Simulation summary

HfZr2TiS2O6 (C2) was studied in PBEsol (remark: doubtful: the cell and its end members may not have kept one structure), where its mixing enthalpy with respect to C222 HfZr₂TiO₈ and C222 HfZr₂TiS₈ equals 219.9 meV/atom.